Relaxed structures from a DFT study of Ge on Sb's site at the Sb core of the 30° Shockley partial in GaSb (F-43m)

They can include metastable forms and reference structures, such as a clean host or a free molecule. Learned potentials proposed many of the starting structures, and made any amorphous part.

The defect in the dipole's cell (Ga288GeSb287, charge -1), relaxed in r2SCAN:
576
Lattice="23.1983 -21.2788 1.0439 21.9976 21.2788 -0.9209 0 0 17.3492" pbc="T T T"
Sb 13.517 10.181 -0.389
Ga 31.076 11.074 -0.313
Sb 18.601 6.633 -0.198
Sb 26.128 6.624 -0.164
Ga 21.111 7.51 -0.163
Ga 28.623 7.507 -0.222
Sb 21.086 10.165 -0.177
Sb 28.594 10.158 -0.227
Ga 23.593 11.048 -0.171
Ga 16.042 11.054 -0.25
Sb 16.071 13.719 -0.22
Ga 26.097 14.592 -0.166
Sb 23.705 3.083 -0.079
Ga 18.659 3.978 -0.127
Ga 26.198 3.971 -0.106
Sb 23.596 13.703 -0.134
Ga 18.595 14.596 -0.145
Sb 26.129 17.246 -0.086
Sb 18.662 17.254 -0.056
Ga 21.186 18.153 -0.029
Sb 13.988 -0.482 0.125
Ga 16.43 0.437 0.055
Ga 23.822 0.43 0.052
Ga 14.02 -3.136 0.31
Ga 29.063 -3.095 0.264
Sb 31.692 -7.503 0.433
Sb 34.227 -3.876 0.433
Ga 11.609 -6.805 0.496
Ga 34.21 -6.562 0.535
Sb 11.611 -4.199 0.486
Sb 9.082 -7.576 0.639
Ga 6.616 -3.118 0.763
Ga 36.775 -3.035 0.928
Sb 6.673 -0.444 0.893
Ga 4.238 0.473 1.032
Sb 44.602 -0.459 1.178
Ga 42.127 0.445 1.245
Sb 4.578 3.116 1.304
Sb 36.935 -0.389 1.405
Ga 7.141 3.971 1.368
Sb 7.186 6.638 1.478
Ga 37.318 4.057 1.621
Sb 37.355 6.696 1.657
Ga 9.72 7.497 1.69
Sb 12.356 3.032 1.825
Sb 34.832 3.221 1.825
Ga 32.361 7.568 1.798
Sb 32.342 10.206 1.825
Ga 12.256 11.097 1.752
Sb 10.357 -0.67 1.851
Ga 14.855 3.968 1.945
Sb 14.809 6.631 1.861
Sb 29.887 6.637 1.936
Sb 17.311 10.175 1.933
Ga 27.343 11.042 1.95
Ga 29.946 3.981 2.004
Sb 22.372 6.623 2.014
Ga 17.325 7.514 1.955
Ga 24.873 7.505 2.005
Sb 24.844 10.159 1.993
Ga 19.827 11.052 1.989
Sb 19.842 13.711 2.028
Sb 27.338 13.693 1.983
Ga 22.354 14.596 2.046
Sb 32.519 -0.434 2.131
Sb 19.936 3.089 2.065
Sb 27.461 3.088 2.065
Ga 22.437 3.969 2.077
Sb 22.407 17.253 2.134
Ga 24.916 18.15 2.108
Sb 25.128 -0.455 2.211
Ga 12.706 0.411 2.247
Ga 20.084 0.439 2.242
Ga 27.619 0.435 2.167
Ga 22.771 -17.269 2.347
Sb 17.597 -0.451 2.284
Sb 20.266 -18.168 2.381
Sb 22.836 -14.613 2.429
Ga 25.349 -13.729 2.44
Ga 22.829 -6.641 2.44
Sb 22.767 -3.987 2.37
Ga 17.746 -3.103 2.397
Ga 25.269 -3.107 2.374
Ga 17.85 -13.707 2.494
Sb 17.853 -11.058 2.52
Sb 25.37 -11.069 2.473
Ga 20.352 -10.176 2.473
Ga 27.886 -10.189 2.519
Sb 20.328 -7.524 2.456
Sb 27.877 -7.529 2.493
Ga 15.312 -6.656 2.537
Sb 15.267 -4.006 2.48
Sb 30.351 -3.978 2.477
Ga 32.861 -3.052 2.529
Ga 30.392 -6.639 2.575
Ga 10.344 -3.218 2.593
Sb 32.942 -11.099 2.685
Ga 12.849 -10.211 2.66
Sb 12.831 -7.571 2.689
Sb 35.477 -7.501 2.739
Ga 34.81 0.708 2.66
Ga 7.832 -6.699 2.823
Sb 7.853 -4.059 2.878
Ga 38.011 -6.653 2.981
Ga 8.15 0.425 2.955
Sb 38.066 -3.991 3.07
Ga 40.617 -3.126 3.166
Sb 3.065 -0.46 3.208
Ga 0.591 0.451 3.281
Sb 40.892 -0.471 3.398
Ga 38.425 0.395 3.502
Sb 8.439 3.048 3.528
Sb 38.54 3.087 3.733
Ga 36.112 7.563 3.846
Ga 11 3.876 3.916
Sb 10.996 6.57 3.892
Sb 13.517 10.179 3.95
Ga 33.626 4.173 3.985
Sb 33.59 6.78 3.979
Ga 13.514 7.498 4.003
Ga 31.095 11.06 4.02
Sb 18.596 6.628 4.141
Ga 28.634 7.52 4.111
Sb 28.599 10.17 4.108
Ga 16.039 11.061 4.09
Sb 16.06 13.728 4.123
Sb 16.145 3.086 4.158
Sb 31.208 3.093 4.157
Ga 18.658 3.97 4.214
Ga 26.201 3.97 4.229
Sb 26.14 6.625 4.17
Ga 21.107 7.507 4.175
Sb 21.087 10.165 4.159
Ga 23.595 11.05 4.166
Sb 23.607 13.708 4.201
Ga 18.586 14.597 4.2
Ga 26.113 14.597 4.169
Sb 26.165 17.255 4.246
Ga 31.275 0.411 4.31
Sb 23.71 3.086 4.255
Sb 18.642 17.255 4.296
Ga 21.164 18.151 4.317
Sb 21.388 -0.451 4.396
Sb 28.804 -0.454 4.392
Ga 16.279 0.439 4.425
Ga 23.873 0.435 4.372
Sb 24.005 -18.163 4.509
Ga 26.53 -17.267 4.522
Ga 21.505 -3.104 4.53
Sb 13.778 -0.478 4.534
Ga 19.024 -17.272 4.569
Sb 19.085 -14.614 4.643
Sb 26.6 -14.609 4.613
Ga 21.586 -13.726 4.607
Sb 21.6 -11.068 4.639
Ga 24.107 -10.185 4.638
Sb 24.088 -7.528 4.619
Ga 26.598 -6.651 4.647
Ga 19.074 -6.644 4.627
Sb 19.015 -3.992 4.562
Sb 26.541 -3.996 4.567
Ga 14.005 -3.125 4.645
Ga 29.047 -3.099 4.608
Ga 29.126 -13.732 4.678
Sb 29.159 -11.065 4.702
Ga 16.606 -10.179 4.701
Sb 16.582 -7.532 4.69
Sb 14.119 -11.083 4.794
Ga 31.684 -10.18 4.826
Sb 31.698 -7.502 4.769
Ga 11.547 -6.637 4.843
Sb 11.513 -3.968 4.846
Sb 34.246 -3.878 4.767
Ga 34.219 -6.565 4.868
Sb 9.074 -7.571 4.975
Ga 6.679 -3.14 5.095
Ga 36.817 -3.079 5.244
Sb 6.937 -0.474 5.188
Ga 34.9 0.702 5.174
Ga 4.435 0.446 5.327
Sb 44.517 -0.459 5.549
Ga 42.039 0.447 5.632
Sb 4.602 3.106 5.63
Sb 37.184 -0.46 5.688
Ga 7.148 3.971 5.688
Sb 7.195 6.639 5.803
Ga 37.345 4.063 5.918
Sb 37.364 6.7 5.992
Ga 9.727 7.495 6.021
Sb 34.875 3.2 6.074
Ga 12.256 11.099 6.09
Sb 12.319 3.021 6.187
Sb 14.797 6.616 6.205
Ga 32.354 7.579 6.182
Sb 32.34 10.214 6.185
Ga 14.843 3.947 6.293
Ga 29.936 3.986 6.304
Sb 22.375 6.624 6.349
Sb 29.88 6.641 6.275
Ga 17.317 7.505 6.293
Ga 24.877 7.503 6.338
Sb 17.308 10.167 6.268
Sb 24.842 10.156 6.33
Ga 19.826 11.046 6.325
Ga 27.341 11.035 6.29
Sb 27.329 13.684 6.328
Sb 32.746 -0.377 6.411
Sb 19.944 3.09 6.402
Sb 27.454 3.088 6.406
Ga 22.443 3.97 6.414
Sb 19.847 13.705 6.36
Ga 22.358 14.594 6.378
Ga 24.926 18.156 6.433
Ga 20.115 0.439 6.538
Sb 22.417 17.252 6.46
Sb 17.636 -0.455 6.558
Sb 25.091 -0.458 6.578
Ga 27.569 0.435 6.551
Sb 20.251 -18.166 6.724
Ga 22.761 -17.268 6.689
Sb 22.764 -3.989 6.715
Ga 17.752 -3.108 6.72
Ga 25.264 -3.109 6.716
Sb 22.831 -14.611 6.769
Ga 17.857 -13.704 6.827
Ga 25.342 -13.72 6.78
Sb 25.371 -11.062 6.81
Ga 20.353 -10.176 6.814
Sb 20.325 -7.523 6.801
Sb 27.887 -7.519 6.83
Ga 22.826 -6.643 6.783
Sb 15.272 -4.01 6.802
Sb 30.375 -3.956 6.808
Ga 12.57 0.414 6.763
Sb 17.855 -11.055 6.862
Ga 27.889 -10.181 6.859
Ga 15.319 -6.662 6.861
Ga 30.406 -6.623 6.908
Ga 32.89 -3.013 6.851
Sb 32.944 -11.101 7.021
Ga 12.85 -10.217 6.961
Sb 12.836 -7.577 6.955
Sb 35.472 -7.499 7.081
Ga 10.313 -3.259 7.136
Ga 7.824 -6.721 7.17
Ga 38.002 -6.649 7.333
Sb 7.821 -4.083 7.257
Sb 38.046 -3.984 7.438
Ga 40.591 -3.115 7.518
Sb 3.116 -0.453 7.473
Ga 7.941 0.472 7.488
Ga 0.64 0.453 7.559
Sb 10.293 -0.669 7.756
Sb 40.771 -0.451 7.795
Ga 38.284 0.484 7.941
Sb 8.396 3.085 7.887
Sb 38.513 3.143 8.084
Sb 10.985 6.577 8.236
Ga 36.109 7.571 8.181
Ga 10.98 3.888 8.277
Ga 33.641 4.011 8.296
Sb 33.626 6.668 8.304
Ga 13.508 7.499 8.343
Sb 13.516 10.179 8.286
Sb 28.593 10.157 8.448
Ga 16.042 11.053 8.426
Ga 31.076 11.07 8.362
Sb 16.165 3.084 8.498
Sb 31.175 3.122 8.483
Ga 18.666 3.981 8.549
Sb 18.603 6.635 8.477
Sb 26.129 6.623 8.511
Ga 21.114 7.51 8.512
Ga 28.624 7.505 8.453
Sb 21.087 10.166 8.498
Ga 23.594 11.047 8.504
Sb 16.071 13.718 8.455
Sb 23.596 13.703 8.542
Ga 18.595 14.596 8.53
Ga 26.097 14.589 8.511
Ga 31.403 0.479 8.554
Sb 23.705 3.083 8.597
Ga 26.198 3.971 8.569
Sb 26.126 17.244 8.589
Sb 18.662 17.254 8.619
Ga 21.186 18.153 8.647
Sb 28.91 -0.446 8.689
Ga 16.456 0.445 8.737
Ga 23.821 0.43 8.727
Sb 24.016 -18.163 8.837
Ga 26.539 -17.269 8.85
Sb 14.013 -0.481 8.834
Sb 21.331 -0.451 8.75
Ga 19.022 -17.268 8.915
Sb 26.605 -14.611 8.941
Ga 21.584 -13.725 8.947
Sb 18.998 -3.987 8.904
Sb 26.553 -3.987 8.902
Ga 21.491 -3.103 8.869
Ga 29.063 -3.095 8.939
Sb 19.081 -14.611 8.984
Ga 29.132 -13.741 9.011
Sb 21.604 -11.067 8.977
Sb 29.16 -11.072 9.038
Ga 16.593 -10.181 9.039
Ga 24.111 -10.182 8.977
Sb 16.564 -7.53 9.033
Sb 24.096 -7.525 8.956
Ga 19.059 -6.641 8.967
Ga 26.607 -6.645 8.982
Ga 14.037 -3.145 8.983
Sb 14.094 -11.059 9.134
Sb 31.692 -7.503 9.108
Sb 34.227 -3.876 9.108
Ga 31.683 -10.183 9.162
Ga 11.613 -6.822 9.177
Ga 34.21 -6.563 9.209
Sb 11.627 -4.211 9.187
Sb 9.081 -7.579 9.316
Ga 6.617 -3.132 9.448
Ga 36.774 -3.036 9.603
Sb 6.657 -0.454 9.603
Ga 4.221 0.474 9.718
Sb 44.605 -0.459 9.854
Ga 42.129 0.444 9.919
Sb 4.573 3.117 9.98
Sb 36.935 -0.39 10.079
Ga 7.131 3.98 10.056
Sb 7.183 6.644 10.155
Ga 37.318 4.057 10.295
Sb 37.355 6.696 10.331
Ga 9.719 7.496 10.369
Ga 12.256 11.096 10.428
Sb 12.355 3.036 10.514
Sb 34.832 3.222 10.499
Sb 14.808 6.631 10.538
Ga 32.361 7.569 10.473
Sb 32.342 10.208 10.502
Ga 14.859 3.969 10.626
Sb 29.887 6.637 10.612
Ga 17.325 7.514 10.631
Sb 17.311 10.174 10.609
Ga 27.342 11.04 10.626
Sb 10.367 -0.678 10.679
Sb 19.937 3.089 10.743
Sb 27.462 3.088 10.74
Ga 29.946 3.981 10.679
Sb 22.372 6.623 10.69
Ga 24.874 7.505 10.68
Sb 24.843 10.158 10.669
Ga 19.827 11.052 10.664
Sb 19.842 13.711 10.703
Sb 27.336 13.69 10.66
Ga 22.354 14.596 10.722
Sb 32.519 -0.434 10.805
Ga 27.619 0.435 10.842
Ga 22.438 3.969 10.752
Sb 22.408 17.253 10.809
Ga 24.917 18.15 10.789
Sb 25.128 -0.455 10.885
Ga 20.083 0.439 10.921
Ga 22.773 -17.269 11.023
Sb 22.767 -3.987 11.046
Ga 25.269 -3.107 11.049
Sb 17.594 -0.449 10.975
Ga 12.738 0.426 10.961
Sb 20.267 -18.168 11.056
Sb 22.837 -14.613 11.104
Ga 25.349 -13.729 11.117
Sb 25.371 -11.07 11.148
Ga 20.352 -10.176 11.147
Sb 20.328 -7.524 11.131
Ga 22.829 -6.642 11.115
Ga 17.746 -3.102 11.073
Ga 17.85 -13.707 11.168
Sb 17.853 -11.058 11.195
Ga 27.887 -10.191 11.196
Sb 27.877 -7.53 11.168
Ga 15.311 -6.654 11.213
Ga 30.392 -6.639 11.25
Sb 15.265 -4.002 11.167
Sb 30.351 -3.979 11.151
Ga 32.861 -3.052 11.204
Ga 12.849 -10.209 11.338
Ga 10.35 -3.264 11.306
Ga 34.81 0.708 11.334
Sb 32.942 -11.1 11.36
Sb 12.83 -7.567 11.377
Sb 35.477 -7.501 11.414
Ga 7.83 -6.707 11.504
Sb 7.848 -4.067 11.565
Ga 38.01 -6.654 11.656
Sb 38.066 -3.992 11.744
Ga 8.109 0.437 11.676
Ga 40.616 -3.127 11.841
Sb 3.064 -0.461 11.897
Ga 0.59 0.451 11.96
Sb 40.891 -0.472 12.072
Ga 38.425 0.395 12.175
Sb 8.438 3.058 12.209
Sb 38.541 3.087 12.406
Ga 36.112 7.563 12.52
Ga 11.005 3.873 12.618
Sb 10.994 6.567 12.569
Sb 13.516 10.178 12.625
Ga 33.626 4.173 12.66
Sb 33.59 6.78 12.654
Ga 13.511 7.497 12.681
Ga 31.095 11.064 12.697
Sb 16.142 3.085 12.84
Sb 31.208 3.093 12.832
Sb 18.595 6.627 12.817
Sb 26.141 6.626 12.845
Ga 28.634 7.521 12.786
Sb 21.087 10.164 12.835
Sb 28.6 10.172 12.784
Ga 23.594 11.05 12.841
Ga 16.038 11.06 12.765
Sb 16.06 13.727 12.797
Ga 26.113 14.598 12.848
Sb 23.71 3.086 12.931
Ga 18.655 3.969 12.891
Ga 26.201 3.971 12.904
Ga 21.106 7.507 12.851
Sb 23.608 13.707 12.877
Ga 18.585 14.596 12.875
Sb 26.169 17.255 12.923
Ga 23.874 0.435 13.047
Ga 31.275 0.411 12.984
Sb 18.641 17.254 12.97
Ga 21.162 18.15 12.992
Sb 21.389 -0.451 13.072
Sb 28.805 -0.454 13.066
Ga 16.257 0.437 13.114
Sb 24.006 -18.164 13.185
Ga 19.025 -17.272 13.244
Ga 26.531 -17.268 13.204
Sb 19.014 -3.991 13.239
Sb 26.542 -3.996 13.242
Ga 21.504 -3.104 13.205
Sb 19.085 -14.614 13.317
Sb 26.6 -14.61 13.29
Ga 21.586 -13.726 13.281
Sb 21.6 -11.068 13.313
Ga 24.107 -10.185 13.312
Sb 24.088 -7.529 13.293
Ga 26.598 -6.652 13.321
Ga 19.074 -6.643 13.301
Ga 13.989 -3.109 13.323
Ga 29.048 -3.099 13.283
Sb 13.749 -0.461 13.272
Ga 29.127 -13.734 13.361
Sb 29.159 -11.066 13.379
Ga 16.605 -10.178 13.375
Sb 16.581 -7.53 13.366
Sb 31.698 -7.502 13.444
Sb 34.246 -3.878 13.442
Sb 14.119 -11.083 13.469
Ga 31.684 -10.18 13.501
Ga 11.543 -6.621 13.531
Ga 34.218 -6.565 13.543
Sb 11.504 -3.954 13.577
Sb 9.075 -7.568 13.657
Ga 6.684 -3.138 13.789
Ga 34.899 0.702 13.847
Ga 36.817 -3.079 13.919
Sb 6.944 -0.478 13.907
Ga 4.445 0.444 14.015
Sb 44.513 -0.459 14.225
Ga 42.036 0.448 14.306
Sb 4.607 3.104 14.308
Sb 37.183 -0.46 14.362
Ga 7.157 3.96 14.386
Sb 7.198 6.631 14.483
Ga 37.346 4.062 14.592
Sb 34.875 3.2 14.748
Sb 37.365 6.699 14.665
Ga 9.727 7.496 14.699
Ga 12.255 11.099 14.765
Sb 12.307 2.981 14.87
Sb 14.791 6.606 14.88
Ga 32.354 7.58 14.857
Sb 17.306 10.164 14.942
Sb 32.34 10.215 14.86
Ga 14.819 3.933 14.969
Ga 29.936 3.986 14.978
Sb 22.375 6.624 15.024
Sb 29.88 6.641 14.95
Ga 17.311 7.5 14.968
Ga 24.877 7.505 15.012
Sb 24.844 10.158 15.005
Ga 19.824 11.044 15
Ga 27.343 11.042 14.965
Sb 19.846 13.703 15.035
Sb 27.337 13.691 15.004
Sb 32.746 -0.377 15.085
Sb 19.942 3.089 15.077
Sb 27.454 3.089 15.081
Ga 22.442 3.97 15.088
Ga 22.357 14.594 15.053
Sb 22.416 17.251 15.134
Ga 24.926 18.155 15.108
Sb 17.634 -0.455 15.235
Ga 20.113 0.439 15.213
Ga 27.57 0.435 15.225
Sb 25.093 -0.458 15.252
Sb 20.251 -18.166 15.399
Ga 22.761 -17.267 15.365
Sb 22.83 -14.61 15.444
Sb 22.763 -3.989 15.389
Ga 17.744 -3.108 15.395
Ga 25.264 -3.109 15.39
Ga 17.857 -13.704 15.501
Ga 25.343 -13.72 15.456
Sb 17.855 -11.055 15.535
Sb 25.371 -11.062 15.485
Ga 20.353 -10.175 15.488
Ga 27.889 -10.181 15.535
Sb 20.325 -7.523 15.475
Sb 27.887 -7.519 15.505
Ga 15.317 -6.655 15.536
Ga 22.826 -6.643 15.457
Sb 15.264 -4.005 15.478
Sb 30.375 -3.956 15.482
Ga 32.89 -3.013 15.525
Ga 12.37 0.342 15.484
Ga 12.85 -10.216 15.636
Sb 12.836 -7.578 15.632
Ga 30.406 -6.623 15.583
Sb 32.944 -11.1 15.696
Sb 35.472 -7.499 15.755
Ga 7.829 -6.696 15.848
Ga 10.31 -3.076 15.847
Sb 7.856 -4.061 15.94
Ga 38.002 -6.648 16.008
Sb 38.046 -3.984 16.112
Sb 3.111 -0.453 16.148
Ga 40.591 -3.115 16.192
Ga 8.12 0.394 16.174
Ga 0.638 0.453 16.233
Ge 10.286 -0.679 16.413
Sb 40.769 -0.451 16.47
Ga 38.283 0.484 16.615
Sb 8.411 3.047 16.568
Sb 38.512 3.143 16.759
Ga 10.972 3.894 16.939
Sb 10.988 6.58 16.91
Ga 36.11 7.569 16.855
Ga 33.641 4.011 16.971
Sb 33.626 6.668 16.978
Ga 13.508 7.502 17.016
Ga 31.403 0.479 17.228
Sb 16.16 3.079 17.168
Sb 31.175 3.122 17.157
Sb 21.333 -0.452 17.422
Sb 28.91 -0.446 17.363
Sb 24.017 -18.163 17.512
Ga 26.541 -17.27 17.525
Ga 21.49 -3.104 17.543
Ga 19.021 -17.268 17.589
Sb 26.605 -14.611 17.616
Ga 21.583 -13.724 17.622
Sb 24.096 -7.525 17.63
Ga 19.058 -6.641 17.641
Sb 18.997 -3.988 17.576
Sb 26.553 -3.986 17.577
Sb 19.081 -14.61 17.659
Ga 29.134 -13.742 17.686
Sb 21.604 -11.067 17.651
Sb 29.16 -11.072 17.713
Ga 16.593 -10.181 17.713
Ga 24.11 -10.182 17.651
Sb 16.563 -7.531 17.705
Ga 26.607 -6.644 17.656
Sb 14.095 -11.061 17.806
Ga 31.683 -10.182 17.836
